DFT results

crystal & functional & segregation energy with respect to a bulk site [eV] & change in n-type Schottky barrier height [eV] \\
\hline
As-for-Si substitution at plane 4, site 1 (4-fold coordinated by Si) in a-Ti0.50Si0.50-on-Si contact sample 11 & HSE06+SOC & -0.117 & -0.439 \\